First-principles data

* pristine Rh(111), Mo atom (in Cl2MoO; bonded to O and 2 Cl, and to 2 Rh of the surface) of reacted MoOCl4 (split into Cl2MoO (on Rh) and 2 × Cl (on Rh)), θ = 1.01 nm⁻²: r2SCAN ΔSCF on r2SCAN+rVV10 geometries (remark: its lab check passed, but had no case like this; its calibration, in a metal, may not carry over; other products may be lower; less sure for a transition metal in a compound) core-level Mo 3d5/2 binding energy (from the Fermi level, calibrated to one measured line) 229.32 eV
* reaction MoCp2* → Mo(Cp)* + (Cp)* on Si-terminated hexagonal MoSi2(10-11): r2SCAN+rVV10//rev-vdW-DF2 (remark: this method puts whole depositions too far uphill; the surface itself rearranges) reaction energy (each species adsorbed separately) 0.11 eV
* tungstenite (S2W) in P63/mmc, no. 194, N(S)–N(S) center, 2H polytype, at the measured lattice, charge 0, Cs symmetry, local vibrational mode: the 3rd highest of 8, shared by the defect's N and N: DFT (r2SCAN) isotope shift of the harmonic wavenumber (¹⁵N in place of ¹⁴N at both of the defect's N) -18.9 cm-1
* amorphous Ga2O3, O atom (bonded to 3 Ga; 3.10 Å from the defect) at an O vacancy holding one H (charge -1; as H on metal; the missing O was bonded to 3 Ga; nearest metals Ga at 1.7 Å, Ga at 1.7 Å, Ga at 2.0 Å, Ga at 3.3 Å and Ga at 3.3 Å): DFT (r2SCAN) (remark: not checked against measurements; a learned potential made the glass; metals trap two of the electrons; without the cell's charged background, about 0.2 eV higher per unit of positive charge; with the core hole its sign may differ) initial-state O 1s binding-energy shift (relative to its element's mean in the defect-free film) 0.38 eV, initial-state O 1s binding-energy shift (relative to the same atom without the defect) -0.12 eV